Computed values

RbLaSn2O6 in P4/mmm by PBE (remark: doubtful) => calculated smallest direct gap 1.475 eV
ordered Ba0.5Ca0.5ZrO3 in P4/mmm by PBEsol => mean electron effective mass 0.49 electron masses